First-principles data

| Compound | Symmetry | Case | Method | Atomic volume [Å^3/atom] |
|---|---|---|---|---|
| Ge3Si2C7 | Cm | -1.2% biaxial strain in the (100) plane | PBE | 11 |
| FeCoPtNi | No. 47 | - | PET-OMat-S (machine-learned potential) | 12 |
| TaRuIrCo | Pmmm | +3.6% uniaxial strain along [010] | PBE | 14 |
| TaNbAsP | No. 44 | (001)-plane biaxial strain: +1% | PET-MAD-S 1.6 (machine-learned potential) | 17 |